When the (010) face of LaSbP2 (Cm, monoclinic) (15.9 Å film) is calculated with r²SCAN, the E_vac − E_CBM is 4.26 eV.
We ran BEEF-vdW on a two-dimensional (2D) nanosheet of CaMnCl6 (C2, monoclinic) (2 layers) and found that its E_vac − E_CBM is 6.56 eV.
We ran GGA-PBEsol on the (010) face of gadolinium orthotantalate (P2/c, monoclinic) (16.4 Å film) and found that its E_vac − E_CBM is 4.08 eV.
We ran r2SCAN+rVV10 on the (110) face of calcium pyroniobate (C2/m, monoclinic) (16.4 Å film) and found that its E_vac − E_CBM is 2.72 eV.
We ran rev-vdW-DF2 on a two-dimensional (2D) nanosheet of Bi4Sb2S2Te7 (remark: doubtful) and found that its E_vac − E_CBM is 4.79 eV.
When the (010) face of HfTi2SiO8 (Cmm2, orthorhombic) (9.7 Å film) is calculated with rMS-RPBEl, the E_vac − E_CBM is 5.27 eV.
When the (100) face of NaH3ZnO3 (P42bc, tetragonal) (10.7 Å film) is calculated with GGA-PBEsol, the E_vac − E_CBM is 2.84 eV.
We ran r2SCAN+rVV10 on a two-dimensional (2D) nanosheet of Sn2PtS6 (R-3, rhombohedral) (2 layers) and found that its E_vac − E_CBM is 4.70 eV.